Calculated properties

| Compound | Symmetry | Theory | Result |
|---|---|---|---|
| tetragonal Mg4PdPt15 | P4/mmm | r²SCAN | resistivity × MFP, worst axis 11.4 ×10⁻¹⁶ Ω m² |
| tetragonal YCo2Ga2 | P4/nmm | r²SCAN | reflectivity (450 nm) 47 %; reflectivity (550 nm) 57 %; reflectivity (633 nm) 59 %; reflectivity (650 nm) 61 % |
| Sr2NiRhGa4 | Amm2 | r²SCAN | spectral position of the reflectivity minimum 410 nm; reflectivity at the dip 36 % |
| monoclinic CsRb2GaO3 | C2/m | r2SCAN + spin-orbit coupling | r²SCAN bandgap including SOC 3.24 eV |